DFT results

formula, symmetry, system, theory, remark, result
B1 P1 Se4(100) slab, No. 82, 5.6 Å thick film, hybrid DFT (HSE06), -, calculated minimum vertical band gap 2.418 eV
Mn1 Pt2 Se6, No. 12, "2D sheet, 1 ML", HSEsol, -, maximum local spin moment 3.676 Bohr magnetons
SrPdZnGa2, I-4m2, "(100) surface, 4.4 Å film", DFT (r2SCAN), -, calculated energy band gap 0.00 eV
Au2 Pd2 V1, No. 139, -, DFT-PBEsol, -, bulk modulus B 193 GPa
ordered Ba0.5Ca0.5F, No. 166, -, SevenNet-l3i5+D3(BJ) (machine-learned potential), -, volume per atom 25.2 Å3/atom
Sc2AgGa, Fm-3m, "Pb substituting for Ga, 1 in 8", PET-OMAD-S (machine-learned potential), -, substitutional energy 0.31 eV
Cu4 Ni3, No. 139, "V_Cu (q = 0) defect (site 2 of 2), 35 atoms per supercell", OFR2, -, density of states within about 0.4 eV of the Fermi energy 0.931 states/eV per atom; maximum local spin moment 0.503 Bohr magnetons
Ba1 Zn1, -, "(110) surface slab, ~11 Å thick, outermost Ba replaced by La", hybrid DFT (HSE06), -, electron work function 3.08 eV
Al2 Ru1, No. 139, "substitutional vanadium impurity at the Al site, site fraction 1/18", BEEF-vdW, "doubtful: the moment doesn't fit the electron count, so bands are partly filled on this k-mesh", net spin magnetisation per cell 2.296 Bohr magnetons; maximum local spin moment 1.419 Bohr magnetons
Al1 As2 Ga7 Sb6, No. 8, "V_Ga (q = 0) defect (site 4 of 5), 32-atom cell, μi = μi(pure element)", hybrid DFT (HSE06), doubtful: it includes the strain energy of another functional's geometry, ΔEf 2.81 eV
Al5 As3 Ga2 P4, No. 160, "N_P defect (site 3 of 4), site fraction 1/16", SevenNet-0 (machine-learned potential), -, substitutional energy 0.50 eV
Ca4 Pb1 Te5(100) slab, No. 139, 9.0 Å thick film, hybrid DFT (HSE06), -, VBM depth below vacuum 4.98 eV
Hf2 Si8 Ti1 Zr1, No. 21, "V_Si (q = 0) defect (next to 2 Hf, 9 Si, 1 Ti and 2 Zr), 24-atom cell, μi = μi(pure element)", DFT (r2SCAN), -, ΔEf 2.13 eV
Pt6 Zn5 Zr1, No. 12, -, hybrid DFT (HSE06), -, density of states within about 0.4 eV of the Fermi energy 0.195 states/eV per atom
KReBr6, R-3, -, r2SCAN+SOC, -, density of states within about 0.4 eV of the Fermi energy 0.443 states/eV per atom; maximum local spin moment 1.714 Bohr magnetons; largest single-atom μ_orb (magnitude) 0.087 Bohr magnetons
rock salt neptunium monotelluride, -, -, DFT-PBEsol, -, volume per atom 28.4 Å3/atom
Ge1 Si11, No. 5, -, hybrid DFT (HSE06), -, calculated energy band gap 1.70 eV
Fe1 I1 O6 Rb1, No. 149, -, LDA+U, -, calculated E_gap (HOMO-LUMO) 0.000 eV
Ga1 In1 Li1 Na1 S4, No. 82, -, PBEsol+D3, doubtful: it includes the strain energy of another functional's geometry, ΔH_mix relative to Li2InGaS4 (I-4) and Na2InGaS4 (I-4) 24.47 meV per atom
Pd2Au3In2, -, "(100) film, about 9 Å thick (on the ordered crystal's own axes), with Cu for the outermost Pd", DFT-PBEsol, doubtful, electron work function 4.74 eV
As1 Bi1 Te4 Tl2, No. 10, "Sn_As defect, site fraction 1/4", DFT (r2SCAN), -, substitutional energy -0.69 eV
C16 Ca7 Mg1, No. 69, -, PET-OMAD-S (machine-learned potential), doubtful: the cell and its end members may not have kept one structure, ΔH_mix relative to MgC2 (P42/mnm) and CaC2 (P42/mnm) 5.823 meV per atom
Ba1 Ca3 Fe2 O12 Sr2, No. 81, -, DFT (r2SCAN), -, E_f -2.24 eV per atom
Hg1 Te7 Zn6, No. 1, -, hybrid DFT (HSE06), -, calculated maximum gap around the Fermi energy 1.702 eV; calculated E_gap (HOMO-LUMO) 1.702 eV